Computed values

WSi2, (5 4 -3) surface, C11b structure, unreconstructed, vicinal to (110) by RPBE on rescaled PBEsol geometries (remark: not checked against measurements) => work function φ 4.18 eV
homogeneous gas reaction Ga(CH3)3 + CF3 → Ga(CH2)(CH3)2 + CHF3 (abstraction route) by PBE0-D3(BJ)//ωB97X-D3(BJ) => ΔH_rxn at 298 K -21.8 kJ/mol
2H-WSe2 in P63/mmc, vacancy of W, net spin 2 μB at charge 0 and 3 μB at charge -1, in a metastable form at charge 0 by DD-r2SCAN (remark: the spin is unsure) => trap level Et − Ev (−/0) 0.43 eV, trap depth Ec − Et (−/0) 1.01 eV
O-site C near the a-Al2O3/a-InGaZn4O7 interface, at a depth of 0.3 Å in amorphous Al2O3 from interface 1 by DFT (r2SCAN) (remark: one site in one model; shallow levels aren't counted; includes a wider rearrangement of the stack; its depth differs with its charge) => thermodynamically stable charge state with EF at the valence band maximum of amorphous InGaZn4O7 6 e, stable charge state with the Fermi level at the conduction band minimum of a-InGaZn4O7 2 e
hydroxylated hexagonal La2O3(0001), with 10.0 OH per nm², O atom (bonded to H and C; donating an H bond to O) of intact adsorbed acetic acid, coverage 0.83 per nm² by r2SCAN+rVV10 (remark: one of several forms of this termination; the surface is metastable, as it has a lower form; at best metastable, as a reacted form is lower; a bond of the surface opens) => r(O-H) 1.01 angstrom, r(O-C) 1.37 angstrom, H···acceptor distance of the hydrogen bond donated to O 1.57 angstrom, vertical distance above the highest heavy atom of the adsorbate-free surface 1.7 angstrom
bare iridium (111) substrate, band of the scissor of CH2 bonded to C and Ir (mixed with the bend of CH bonded to two C and Ru; one mode per cell) at the reacting site after the step Ru(EtCp)2 → C14H17Ru* + H* (Ru(EtCp)2 dissociates at a C-H bond of an ethyl's CH3), A_cell = 1.0 nm² by rev-vdW-DF2 (remark: such values missed their lab check in r2SCAN+rVV10; the product may have lower forms) => harmonic vibrational wavenumber ν̃ 1378 cm-1
bare Ru(0001), band of the antisymmetric C-H stretch of CH3 bonded to three Ru (2 modes per cell) at the reacting site after the step SiMe3* → SiMe2* + Me* (earlier: SiMe3(NMe2) dissociates at its bond to NMe2), 1.0 nm² cell by r2SCAN+rVV10 (remark: not checked against measurements; the product may have lower forms) => absolute IR intensity A per cell (E-field perpendicular to the surface) 0.1 km/mol
α-Al2O3 in R-3c, Y on Al's site next to Y on Al's site, charge -1, spin 1/2, about C1 symmetry, nucleus: O with 3 Al at 1.79 to 1.97 Å and 1 Y at 2.11 Å, 3.25 Å from the atom with the most spin by PBEsol on HSE06 geometries => isotropic hyperfine interaction with the oxygen-17 nucleus -66.8 MHz, ¹⁷O dipolar hyperfine coupling T (A∥ = a_iso + 2T) -6.67 MHz, atomic spin population (Voronoi partitioning) 0.094 electrons
gas-phase protolysis NbCp(CO)4 + CH3OH → Nb(CH3O)(CO)4 + CpH by ωB97M-V//ωB97X-D3(BJ) => Eckart tunneling coefficient of the highest-lying transition state at 100 °C 1, Eckart tunneling coefficient of the highest-lying transition state at 200 °C 1, Eckart tunneling coefficient of the highest-lying transition state at 300 °C 1, Eckart tunneling coefficient of the highest-lying transition state at 400 °C 1
untwisted (0°) bilayer of MgBr2 atop GaSe with the bottom-to-top stacking sequence AbbA CaB, stacking order: bottom → top, anions: uppercase, in-plane lattices: strained to match by optB86b-vdW (remark: not checked against measurements) => calculated VBM–CBM gap 1.83 eV
Ge(100)(2×1) with 0.5 ML OH and 0.5 ML H paired on each dimer, with OH confined to one side of the row, Br atom (no bond to the surface; accepting 2 H bonds from O) of reacted HBr (split into Br (with no bond to the surface) and H (on O)), adsorbed at a surface density of 0.78 × 10¹⁴ per cm² by r2SCAN+rVV10 (remark: other products may be lower) => shortest d(H···A) of the accepted O–H···A hydrogen bonds 2.04 angstrom, vertical distance above the highest heavy atom of the adsorbate-free surface 0.0 angstrom
Si(111), with one H on each top Si atom, then modified (H replaced by I: 0.9 per nm²), recoil ejection of SiI from the surface, kick along the outward normal to the group SiI as a whole, which has 3 Si-Si bonds to the surface and whose Si lies 2.49 Å below the highest atom, 1.15 nm² cell at 0 K by DFT (r2SCAN) (remark: Bader's method divides the host's own bonds unreliably) => Bader charge on the kicked Si atom before the kick 0.22 e, pre-recoil average Bader net charge of the silicon atoms bonded to it 0.00 e